Calculated properties

harmonic transition-state theory on RPBE//rev-vdW-DF2 run on SiH2Cl2* dissociation to SiH2Cl* and Cl* on CH3CH(CH3)O-precovered (4.4 nm⁻²), Si-terminated C54-TiSi2(111), 1.36 nm² of surface per periodic cell (remark: the layer has a lower arrangement that the search missed; the surface itself rearranges; counts from the reactant's rearranged layer; the top may be too high, as its layer is in a higher form than the reactant's; the search may have missed a lower arrangement of the layer; getting through the layer probably has a higher barrier) finished: log10 of the reactive uptake coefficient at 300 °C, excluding site blocking by the layer = -26.9
LAK on r2SCAN geometries run on amorphous Ga-Zn oxide (Ga:Zn = 1:5), Zn atom (bonded to 5 O; to 4 O without the defect; 3.74 Å from the defect) at interstitial H (charge -1; as a hydroxyl; nearest metals Zn at 2.4 Å, Ga at 2.4 Å, Zn at 2.5 Å, Zn at 2.7 Å and Zn at 2.7 Å) (remark: such values missed their lab check; a learned potential made the glass; metals trap two of the electrons, and in HSE06 such forms are almost never as stable as charge +1; includes a lasting rearrangement of the glass) finished: electric quadrupole interaction constant C_Q(⁶⁷Zn) = 16.6 MHz
r2SCAN+rVV10 run on α-cristobalite SiO2(101) with 4.9 single silanols per nm², band of the Si-O stretch of OH bonded to Si (mixed with the motion of the slab's own bonds; bend of OH bonded to Si; 7 modes per cell) at the reacting site after the step O-H* + RuCpEt(CO)2 → O-Ru(C5H5)(CO)2* + C2H6, 1.6 nm² cell (remark: such values missed their lab check in r2SCAN+rVV10; the product may have lower forms) finished: minimum harmonic wavenumber among the band's modes = 899 cm-1, position of the band's highest-lying mode in the harmonic approximation = 973 cm-1
HSE06 run on hexagonal La2O3 (P-3m1), point defect C_O, N↑ − N↓ equivalent to 0 μB at q = +4 and 1 μB at q = +3, higher-lying local minimum at q = +3 (remark: it has rearranged away from the named sites; one charge is never the lowest (negative U); an unsure charge correction) finished: (+4/+3) transition level above the valence band = 3.45 eV, (+4/+3) transition level below the conduction band = 1.79 eV
LAK on r2SCAN geometries run on amorphous indium gallium zinc oxide with an atomic ratio of In:Ga:Zn = 1:1:2, Zn atom (neighbours O at 1.92, 1.94 and 2.07 Å; H at 1.62 Å; nearest metal Zn at 2.73 Å; 1.62 Å from the defect) at an O vacancy holding one H (charge -1; as H on metal; the missing O was bonded to 1 In, 1 Ga and 2 Zn; nearest metals In at 2.0 Å, Zn at 2.0 Å, Zn at 2.1 Å, Ga at 2.2 Å and Zn at 3.4 Å) (remark: such values missed their lab check; a learned potential made the glass; metals trap two of the electrons, and in HSE06 such forms are almost never as stable as charge +1) finished: electric quadrupole interaction constant C_Q(⁶⁷Zn) = 18.8 MHz, ηQ = 0.15
HISS run on GaN, Mg_Ga-V_N complex, total spin moment of 1 μB in the +1 charge state and 0 μB in the 0 charge state (remark: one charge is never the lowest (negative U); from an extrapolated curve; such barriers missed their lab check, and real ones can be far lower) finished: ΔEb for hole capture, q = 0 (classical, from potential energy curves along the configuration coordinate) = 0.02 eV
r²SCAN run on KTaO3 (Pm-3m), cubic perovskite structure, in shear on (110) along [1-10], other stresses relaxed (remark: past the first instability in r2SCAN) finished: Ta-O bond length (most elongated bond of this type) under a shear strain of 21% = 2.273 Å, Ta-O bond length (most elongated bond of this type) under a shear strain of 24.5% = 2.327 Å, Ta-O bond length (most elongated bond of this type) under a shear strain of 28% = 2.381 Å, Ta-O bond length (most elongated bond of this type) under a shear strain of 31.5% = 2.436 Å, Ta-O bond length (most elongated bond of this type) under a shear strain of 35% = 2.491 Å, Ta-O bond length (most elongated bond of this type) under a shear strain of 38.5% = 2.545 Å
RPBE on rescaled rev-vdW-DF2 geometries run on atomic N overlayer on Cu(100), 5.1 N atoms per nm² (remark: the same calculation in rev-vdW-DF2 missed its lab check on pure metals; metastable, as a structure with two adatoms bonded lies lower) finished: E_ads per N atom vs. gas-phase NH3 − (3/2) H2, negative when exothermic = 1.70 eV
r2SCAN+rVV10 run on one N atom on free-standing monolayer 1H-MoS2 with two S vacancies, one in each face and as close as they can be (remark: barely checked against measurements) finished: BE at the most stable site (vs. gas-phase atom, positive if bound) = 6.66 eV, energy relative to ½ N2, at its deepest site = -1.88 eV, energy relative to an adatom on the pristine sheet, at its deepest site = -5.54 eV
HISS run on O interstitial near the o-Hf0.5Zr0.5O2(100)/a-SiO2 interface, d = 1.0 Å from interface 2 into a-SiO2, bonding: 1 O (q = +2), 1 Hf + 1 Si (q = -2) (remark: one site in one model; includes a wider rearrangement of the stack; the defect moves or rebonds away from this site; its depth differs with its charge; the same calculation in HSE06 missed its lab check) finished: spacing of the (q/q−1) and (q+1/q) charge transition levels, U_eff = ε(q/q−1) − ε(q+1/q), at q = +1 = 0.40 eV, spacing of the (q/q−1) and (q+1/q) charge transition levels, U_eff = ε(q/q−1) − ε(q+1/q), at q = 0 = -0.31 eV, spacing of the (q/q−1) and (q+1/q) charge transition levels, U_eff = ε(q/q−1) − ε(q+1/q), at q = -1 = -1.09 eV
rev-vdW-DF2 run on NO adsorbed on Rh(111) precovered with 9.9 O per nm², 1.01 nm² cell (remark: the layer rearranges into a higher form than its reference, and a lower one may exist; the search may have missed a lower arrangement of the layer) finished: minimum bond length from adsorbed-species nitrogen to surface rhodium = 2.06 Å, N–O bond length in the adsorbate = 1.19 Å
r²SCAN run on amorphous In-Ga-Zn oxide (In:Ga:Zn = 2:1:2), Ga atom (bonded to 5 O; to 4 O without the defect; 3.13 Å from the defect) at interstitial H (charge +1; as a hydroxyl; nearest metals Zn at 2.4 Å, Zn at 2.5 Å, Zn at 2.5 Å, In at 2.6 Å and In at 3.0 Å) (remark: such values missed their lab check; a learned potential made the glass; includes a lasting rearrangement of the glass) finished: ⁷¹Ga QCC (C_Q) = -22.1 MHz, ηQ = 0.71